Simulation summary

GGA-PBE run on nickel germanide (NiGe), slab cut parallel to the (010) plane, roughly 10 Å in thickness, outermost Ni sites occupied by Pt finished: workfunction = 4.86 eV
GGA-PBEsol run on RuNiGe2(001) in P2_1, slab thickness = 14.2 Å finished: workfunction = 4.56 eV
GGA-PBE run on barium disilicide (BaSi2) in P6/mmm, (11-20) facet, slab thickness = 4.1 Å finished: workfunction = 2.80 eV
GGA-PBEsol run on NiCu in C2/m, (110) surface, 9.5 Å film finished: workfunction = 4.55 eV